Calculated properties

bare, unpassivated (110) In0.5Ga0.5As, surface In atom (bonded to 3 As, and to N of the adsorbate; 0.4 Å below the adsorbate-free surface's top heavy atom) beside intact adsorbed SiMe3(NMe2), coverage 0.69 × 10¹⁴ cm⁻² by r2SCAN+rVV10 (remark: the alloy is an ordered stand-in) → min. In-As bond distance 2.62 Å, max. In-As bond distance 2.66 Å, bond length between surface In and adsorbate N 2.40 Å